{"compound": "monoclinic LiZnGaSi3S3", "space_group": "P2/m, #10", "method": "r2SCAN+rVV10", "formation energy [eV per atom]": -0.72}